Computed values

Within r2SCAN+rVV10, the (110) BCuS₂ surface (I4̄2d, tetragonal) (against: water) is found to have an IE (semilocal DFT) of 5.33 eV and a semilocal electron affinity χ = E_vac − E_C of 3.43 eV.